First-principles data

| Compound | Symmetry | Case | Method | Remark | Result |
|---|---|---|---|---|---|
| α-Al$_{2}$O$_{3}$ | R-3c, rhombohedral | complex of C replacing O and Y replacing Al ($\mathrm{C_{O}}$–$\mathrm{Y_{Al}}$), charge -1, spin 1/2, about C1 symmetry, nucleus: O with 4 Al at 1.85 to 2.04 Å, 2.66 Å from the atom with the most spin | DFT-HSE06 | - | a$_{iso}$(¹⁷O) -20.7 MHz; A$_{dip}$(¹⁷O) (A∥ = A$_{iso}$ + 2A_dip) -5.88 MHz; eQV_zz/h at the ¹⁷O nucleus 2.92 MHz; asymmetry parameter of the electric-field-gradient (EFG) tensor 0.47; spin-up minus spin-down electron count in the atom's Voronoi cell 0.037 electrons; s-orbital spin population in the atom's PAW sphere 0.002 electrons |
| monoclinic HfO$_{2}$ | P2$_{1}$/c, monoclinic | Be replacing Hf ($\mathrm{Be_{Hf}}$), charge -1, spin 1/2, about C1 symmetry, nucleus: O with 3 Hf at 2.09 to 2.18 Å and 1 O at 2.19 Å, 2.19 Å from the atom with the most spin | PBEsol on HSE06 geometries | this charge is never the stable one | a$_{iso}$(¹⁷O) -38.6 MHz; A$_{dip}$(¹⁷O) (A∥ = A$_{iso}$ + 2A_dip) -47.6 MHz; eQV_zz/h at the ¹⁷O nucleus -5.11 MHz; spin-up minus spin-down electron count in the atom's Voronoi cell 0.309 electrons |
| ZnO | - | complex of Cu replacing Zn and S replacing O ($\mathrm{Cu_{Zn}}$–$\mathrm{S_{O}}$), charge +1, spin 1, about Cs symmetry, nucleus: O with 4 Zn at 1.95 to 1.98 Å, 5.39 Å from the atom with the most spin | PBEsol on HSE06 geometries | another electronic state than HSE06's | a$_{iso}$(¹⁷O) -2.54 MHz; A$_{dip}$(¹⁷O) (A∥ = A$_{iso}$ + 2A_dip) -1.86 MHz; eQV_zz/h at the ¹⁷O nucleus -0.55 MHz; spin-up minus spin-down electron count in the atom's Voronoi cell 0.024 electrons |
| monoclinic Ga$_{2}$O$_{3}$ | - | complex of Fe replacing Ga and In replacing Ga ($\mathrm{Fe_{Ga}}$–$\mathrm{In_{Ga}}$), charge +1, spin 2, on the Ga site with 6 O at a mean 2.00 Å and the Ga site with 6 O at a mean 2.00 Å, about C1 symmetry, nucleus: O with 3 Ga at 1.86 to 2.07 Å and 1 Fe at 2.10 Å, 2.1 Å from the atom with the most spin | DD-PBE0 on HSE06 geometries | the ground state is unsure | a$_{iso}$(¹⁷O) -13.2 MHz; A$_{dip}$(¹⁷O) (A∥ = A$_{iso}$ + 2A_dip) -4.51 MHz; eQV_zz/h at the ¹⁷O nucleus -2.41 MHz; spin-up minus spin-down electron count in the atom's Voronoi cell 0.097 electrons |